* alpha-GaN, Ce substituting for Ga (Ce_Ga): DD-RSH-CAM shortest Ce–N separation, defect charge +1 2.14 Å, off-center displacement of Ce (charge state +1) 0.05 Å, shortest Ce–N separation, defect charge 0 2.24 Å, off-center displacement of Ce (charge state 0) 0.03 Å